rev-vdW-DF2 run on Cu in place of one Si atom 0.3 Å below the Ni/Si-terminated NiSi(111) surface, axes b < a < c finished: Cu height above the topmost atoms of the clean surface = -0.17 angstrom, shift of Cu from its lattice site = 0.19 angstrom, Cu–Si nearest-neighbour distance = 2.39 angstrom, Cu–Ni nearest-neighbour distance = 2.40 angstrom, net Bader charge of Cu = 0.01 e, maximum displacement of the host atoms = 0.11 angstrom
r2SCAN+rVV10 run on trisilylamine adsorbed on bare Ru(0001), coverage 0.99 per nm², reacted: split into Si3NH6 (on Ru) and 3 × H (on Ru), 3 Si-H bonds opened finished: nonlocal vdW term of the adsorption energy = -0.91 eV
r2SCAN+SOC + Boltzmann transport with a constant mean free path run on HfBi2 [Pnnm], r2SCAN structure, axes c < a < b (remark: the same calculation in r2SCAN missed its lab check; without dispersion, so weakly bound layers or chains may lie too far apart; the mean Hall coefficient's sign depends on the scattering that is assumed; so anisotropic that a polycrystal's value can lie far from the mean) finished: ordinary RH at 295 K (H ∥ a, low-field limit, negative if electron-like) = 18.3 ×10⁻¹⁰ m³/C, ordinary low-field Hall coefficient RH for B ∥ b at 295 K (negative for electrons) = -13.2 ×10⁻¹⁰ m³/C, low-field ordinary Hall coefficient RH at 295 K for B ∥ c = -15.9 ×10⁻¹⁰ m³/C, ordinary RH at 295 K (low-field limit, directional average, negative if electron-like) = -3.60 ×10⁻¹⁰ m³/C
scalar-relativistic r2SCAN run on two-atom system of uncharged Tc and La in free space, lowest electronic state found, relative to the separate atoms (remark: not checked against measurements; r2SCAN's free Tc atom has a configuration that isn't the lowest in CCSD(T); r2SCAN's free La atom has a configuration that isn't the lowest in CCSD(T)) finished: interaction energy at a separation of 1.8 Å = -1.195 eV, interaction energy at a separation of 2 Å = -3.918 eV
r2SCAN+rVV10 run on methylated amorphous SiO2 (a model of SiOCH), with 2.8 Si-CH3 and 1.4 OH per nm², reaction O-H* + Si3H8 → O-SiH(SiH3)2* + H2, 1.45 nm² cell (remark: one patch of a glass that a learned potential made; the slab may have a lower form) finished: newly formed Si-O bond length in the product = 1.66 angstrom
ωB97M-V//ωB97X-D3(BJ) run on loss of neutral OH from InF(OH)⁻ to form InF⁻ in the gas phase (remark: not checked against measurements) finished: dissociation energy D_0 = 4.10 eV
DFT-r2SCAN run on Ge [Fd-3m], under a constant hydrostatic tension of 2 GPa, in tension along [100], other stresses relaxed, stress and strain counted from the hydrostatic state finished: transverse strain perpendicular to the loading direction and to [010] at 1% tensile strain = -0.2 %, transverse strain perpendicular to the loading direction and to [010] at 2.5% tensile strain = -0.5 %, transverse strain perpendicular to the loading direction and to [010] at 5% tensile strain = -1.0 %, transverse strain perpendicular to the loading direction and to [010] at 7.5% tensile strain = -1.4 %, transverse strain perpendicular to the loading direction and to [010] at 10% tensile strain = -1.6 %, transverse strain perpendicular to the loading direction and to [010] at 12.5% tensile strain = -1.9 %
optB88-vdW//rev-vdW-DF2 run on BH2OCH(CH2N(CH3)2)(CH3)* → dmap* + BH2* on Cu(111), dmap: 1-dimethylamino-2-propoxide (remark: the same calculation in rev-vdW-DF2 missed its lab check) finished: activation energy from the adsorbed reactant = 1.13 eV, transition-state energy relative to the gas-phase reactant = 0.49 eV
r2SCAN+rVV10 run on anatase TiO2 with 2 La for Ti and 2 interstitial H in 8 formula units, lowest arrangement found, stress-free, space group P-1, the ideal anatase cell's axes a ≤ b (remark: not checked against measurements; the anatase cell is partly reconstructed) finished: unit-cell edge length a = 3.729 angstrom, b = 3.974 angstrom, unit-cell edge length c = 10.916 angstrom, volume per formula unit = 39.64 Å3, maximum deviation of the cell angles from 90° = 10.7 deg
r2SCAN+rVV10 run on Pt adatom on a free-standing 1H-MoTe2 monolayer with a V_Te2 column vacancy (top and bottom Te of the same column missing), where it lands (remark: this method missed its lab check) finished: normal distance to the central plane of the 2D layer = 2.02 angstrom
r2SCAN ΔSCF on r2SCAN+rVV10 geometries run on clean h-La2O3(0001) surface, Si atom (in C3H9Si; bonded to 3 C, and to O of the surface) of the adsorbed product of the step SiMe3(NMe2) → SiMe3* + NMe2*, coverage 0.83 per nm² (remark: not checked against measurements; the product may have lower forms; a little less sure, as it converged slowly) finished: Si 2p3/2 binding energy minus that of Si coordinated by one N and 3 C in gas-phase N-(trimethylsilyl)dimethylamine = -0.43 eV, final-state (screening) part of the Si 2p3/2 shift (relative to Si bonded to N and 3 C in gaseous SiMe3(NMe2)) = -0.98 eV
DFT-r2SCAN run on cation-codoped polar orthorhombic HfO2 containing Sc (3.12% of cation sites) and Ta (3.12% of cation sites), stress-free, one quasi-random Hf30ScTaO64 cell, lowest unconstrained path found for polarization reversal in 32 formula units (remark: not checked against measurements) finished: ferroelectric switching barrier = 62.9 meV per formula unit
r2SCAN+rVV10//rev-vdW-DF2 run on the reaction CCHCHCHCCHC* → CCHCHCHC* + CHC* on Ir(111) (remark: not checked against measurements) finished: ΔE_rxn (species adsorbed separately) = 0.31 eV
r2SCAN ΔSCF run on C [Fd-3m], interstitial O, charge 0, atom: C with 1 O at 1.27 Å and 3 C at 1.48 to 1.54 Å, 1.3 Å from the defect (remark: such values missed their lab check) finished: C 1s core-level binding energy shift from the defect-free crystal = 0.71 eV, initial-state term of ΔEB(C 1s) (defective minus perfect crystal) = 0.47 eV, final-state contribution to the C 1s core-level shift relative to the perfect crystal = 0.24 eV
transition-state theory on r2SCAN-D4//PBE0-D3(BJ) run on the gas-phase reaction Se(OEt)2 + H2O → Se(OH)(OEt) + EtOH (remark: not checked against measurements; the barrier from the reactants' complex may be much higher) finished: lg(k′/s⁻¹) at 200 °C and 100 Pa coreactant partial pressure, pseudo-first-order = -9.1, lg(k′/s⁻¹) at 300 °C and 100 Pa coreactant partial pressure, pseudo-first-order = -7.1, lg(k′/s⁻¹) at 400 °C and 100 Pa coreactant partial pressure, pseudo-first-order = -5.7
DFT-r2SCAN run on interstitial C at the Σ9 (221)[1-10] symmetric tilt grain boundary in fluorite CoSi2, most stable site, one solute atom per 1.27 nm² finished: minimum C-Si distance from the solute = 1.83 angstrom, minimum C-Co distance from the solute = 1.89 angstrom, Q_Bader(C solute) = -2.35 e, Voronoi volume VV of solute C = 12.0 Å3
HSE06 on r2SCAN geometries run on amorphous oxide with a metal composition of In:Ga:Zn = 1:1:4, Ga atom (bonded to 4 O at 1.83 to 1.87 Å), defect-free, quenched sample 2 (remark: such values missed their lab check; a learned potential made the glass) finished: ⁷¹Ga QCC (C_Q) = 15.3 MHz
ωB97M-V//r2SCAN+rVV10 run on amorphous Ta2O5 with 4.7 OH per nm², reaction O-[C3H9Si]* + Ru(EtCp)2 → O-Ru(EtCp)* + [C3H9Si]EtCp (Ru(EtCp)2 = bis(ethylcyclopentadienyl)ruthenium) at a full inhibitor layer of (dimethylamino)trimethylsilane (bound by SiMe3(NMe2) + H* → SiC3H9* + C2H7N; 3.9 per nm²), less one molecule per cell,, 1.27 nm² cell (remark: not checked against measurements; a higher saddle may lie on the way; crowded by its periodic images; from a constrained structure, not a true saddle; one patch of a glass that a learned potential made; the slab has a lower form) finished: energy barrier with respect to the adsorbed state = 3.10 eV
r2SCAN+rVV10 run on H2O2/Si(100)-(2×1) with NH2 and H on opposite ends of each dimer and every NH2 on the same side of the row, coverage 0.85 per nm², intact (remark: at best metastable, as a reacted form is lower in r2SCAN+rVV10) finished: O-H(ads)···N hydrogen bond length (shortest, H···N) = 1.78 angstrom, largest O-H bond length change, adsorbed minus free molecule = 0.033 angstrom, largest-magnitude change in O-O bond length on adsorption (signed) = 0.000 angstrom
RPBE run on LuPd2Si2 [I4/mmm] (remark: not checked against measurements) finished: SF, summed over both spins = 27.0 Å⁻², average Fermi velocity = 6.63 ×10⁵ m/s, Fermi-level DOS per atom = 0.451 states/(eV atom)
PBEsol ΔSCF on r2SCAN+rVV10 geometries run on fluorinated monoclinic HfO2(-111) with a surface F density of 18.3 × 10¹⁴ cm⁻², surface Hf atom (bonded to 3 O and 3 F, and to Cl of the adsorbate; 2.2 Å below the adsorbate-free surface's top heavy atom) beside intact adsorbed SiMe3Cl, coverage 0.76 per nm² (remark: its lab check passed, but had no case like this; the surface is metastable, as it has a lower form; its calibration, in a metal, may not carry over; a bond of the surface opens; less sure for a transition metal in a compound) finished: hafnium 4f7/2 ionisation energy referred to the adsorbate-free surface's vacuum level after calibration against a single measured line = 24.10 eV
r2SCAN+rVV10 run on a-Al2O3, reaction Al-O + H2 → Al-H + H-O of one molecule with one Al-O bond, at one 1.79 Å bond picked as typical, with the attacked Al bonded to 5 O, and the leaving O to 3 Al at angles of 121° and 129° to the bond, at the transition state (remark: a learned potential made the glass; the attacked bond doesn't fully break; a higher saddle may lie on the way) finished: net Bader charge of the aluminum atom under attack = 2.48 e, AIM charge on the departing oxygen atom = -1.56 e, Bader charge of the molecule-derived attacking H = -0.73 e, atoms-in-molecules (AIM) net charge of the transferred hydrogen = 0.63 e
transition-state theory on optB88-vdW//r2SCAN+rVV10 run on a-Si3N4 slab terminated by NH2 (4.3 nm⁻²) and NH (4.3 nm⁻²), reaction C5H7O2* + H* → Hacac at a full inhibitor layer of acetylacetone (enol) (bound by Hacac + NH2* → C5H7O2* + NH3; 3.4 per nm²), 1.16 nm² cell (remark: r2SCAN+rVV10 missed its lab check on layers' densities and losses; a higher saddle may lie on the way; from a constrained structure, not a true saddle; its edge-sharing tetrahedra may be unusually reactive; one patch of a glass that a learned potential made; the slab has a lower form; with estimated vibrations) finished: Arrhenius activation energy of the forward reaction at 250 °C = 3.80 eV, base-10 logarithm of the forward rate constant in s⁻¹ at 250 °C = -23.2
ωB97M-V/C-PCM//B3LYP-D4 run on reaction SiH(SiH3)2-SiH3 + HF2⁻ (Si-Si cleavage, aqueous, Si cluster model), 3 further explicit waters, etchant at 1 mol/L, associative path (remark: this method missed its lab check; the change with temperature is unreliable) finished: log₁₀(k_TST/s⁻¹) per bond (80 °C, [etchant] = 1 M) = -5.2
ωB97M-V/SMD//B3LYP-D4 run on first reaction intermediate formed when H3PO4 breaks the Si-O bond of SiF3-OSiH3 (a model cluster for SiO2) in water, 3 further explicit waters, etchant at 1 mol/L, associative path; at this point: adduct finished: WBI(Si–O_leaving) = 0.71, intrinsic atomic orbital partial charge on the central silicon atom = 2.00 e, partial charge on the leaving oxygen from intrinsic atomic orbital analysis = -1.02 e
DFT-r2SCAN run on a-GaZnO (Ga:Zn = 1:1), 10 non-hydroxyl O atoms (those within 4 Å of the defect) at interstitial H (charge -1; as a hydroxyl; nearest metals Zn at 2.3 Å, Ga at 2.3 Å, Ga at 2.5 Å, Ga at 3.2 Å and Zn at 3.3 Å) (remark: not checked against measurements; a learned potential made the glass; it may ionize in a larger cell; metals trap two of the electrons, and in HSE06 such forms are almost never as stable as charge +1; includes a lasting rearrangement of the glass; without the cell's charged background, about 0.2 eV higher per unit of positive charge) finished: mean O 1s ΔBE (initial state, same atoms, defective minus defect-free) = -0.10 eV
ωB97X-D3(BJ) run on gaseous MgF, name: magnesium monofluoride finished: zero point energy (ZPE) = 0.043 eV, harmonic wavenumber (ωe) = 697 1/cm
scalar-relativistic r2SCAN run on two-atom system of uncharged Be and Ag in free space, lowest electronic state found finished: HOMO energy at 1.5 Å = -4.17 eV, HOMO energy at 1.6 Å = -4.21 eV, HOMO energy at 1.8 Å = -4.29 eV, HOMO energy at 2 Å = -4.35 eV
optB88-vdW//rev-vdW-DF2 run on AlBr3 on the (111) surface of molybdenum (remark: the same calculation in rev-vdW-DF2 missed its lab check; some starts fell apart, so it may be short-lived) finished: adsorption energy E_ads (negative = bound) = -4.10 eV, formation energy, ΔE_form, using solid Al, HBr gas and H2 gas as references = -7.36 eV
DFT-r2SCAN run on barium-doped ZrO2 in the polar Pca2_1 phase, Ba on 6.25% of cation sites with compensating V_O on 3.12% of O sites, (001) film at -2% biaxial strain, one quasi-random Zr30Ba2O62 cell (remark: not checked against measurements) finished: calculated energy gap (counting any defect levels) = 4.2 eV
r2SCAN+rVV10 run on Mg-doped SrTiO3 perovskite (1 Mg replacing Sr per 4 f.u.), stress-free, space group Pm (remark: not checked against measurements) finished: O weight at the valence band maximum (VBM) = 0.97, titanium character of the conduction-band-edge states = 0.95
PBEsol on HSE06 geometries run on wurtzite GaN [P63mc], Sb on N's site, charge +1, spin 1/2, about C1 symmetry, nucleus: Ga with 4 N at 1.92 to 1.95 Å, 4.98 Å from the atom with the most spin (remark: the isotropic part lacks core polarization) finished: ⁶⁹Ga isotropic hyperfine coupling = 22.7 MHz, dipolar hyperfine coupling T(⁶⁹Ga) (A∥ = A_iso + 2T) = 3.81 MHz